Calculated properties

r2SCAN meta-GGA gives HfMoN2 (space group P-6m2) (remark: doubtful: it includes the strain energy of another functional's geometry) a formation enthalpy of -1.0 eV/atom. r2SCAN meta-GGA predicts that Ti3HfCN3 (space group R3m) (+1.5% biaxial strain in the (0001) plane) has a relative change in the (0001) interplanar spacing of -0.919 %. MACE-MPA-0 (machine-learned potential) predicts that LiCrS2 (space group C2/m) (+1% uniaxial strain along [001]) has a total energy per atom referenced to zero strain of 0.514 meV atom⁻¹ and a σ (uniaxial, tension positive) of 1.018 GPa. mBJ predicts that InGa3N4 (space group P3m1) (ε_[0001] = -1%, uniaxial) has a CBM effective mass of 0.21 m_e. DFT (PBE) predicts that Cs3IBr2 (space group P-6m2) has a C33 of 19.99 GPa, a C44 of 5.08 GPa, an isotropic Poisson ratio (VRH) of 0.305, a polycrystalline longitudinal sound velocity of 2.049 km/s, a polycrystalline transverse sound velocity of 1.084 km/s and a Debye characteristic temperature from elastic data of 95.70 K. PET-MAD-S 1.6 (machine-learned potential) predicts that W3Mo (space group R-3m) (+2.4% biaxial strain in the (11-20) plane) has a total energy per atom referenced to zero strain of 22.29 meV atom⁻¹ and a ⟨σ_∥⟩ (tension positive) of 9.036 GPa. DFT (PBE) gives Rb2CaHfSe4 (space group C2/m) (+3.6% strain along [100], no Poisson relaxation) a total energy per atom referenced to zero strain of 6.902 meV atom⁻¹ and a σ (uniaxial, tension positive) of 2.092 GPa. DFT-LDA gives Cd2Zn3SeTe4 (space group Imm2) a formation enthalpy of -0.4 eV/atom. PET-MAD-S 1.6 (machine-learned potential) predicts that Cd2AgAl (space group F-43m) (remark: doubtful: the cell is unstable against strain in DFT) has a C11 of 50.79 GPa, a C12 of 77.91 GPa and a C44 of 2.15 GPa. DFT-LDA gives Ta2VTiSi4 (space group Pmm2) ([010], [001] shear strain component = +2.25%) a near-Fermi-level density of states (DOS, window half-width ≈ 0.2 eV) of 0.463 states/eV per atom, a total energy per atom referenced to zero strain of 3.068 meV atom⁻¹ and a τ_shear of 3.047 GPa. non-SCC DFTB (tight binding) gives low cristobalite (SiO2) (ε_[110] = -2%, uniaxial) a total energy per atom referenced to zero strain of 1.026 meV atom⁻¹ and a σ (uniaxial, tension positive) of -1.207 GPa. PET-OMat-S (machine-learned potential) gives Ru2PtNiAl4 (space group R-3m) a lowest zone-center optical phonon frequency (negative if imaginary) of 130.6 cm-1.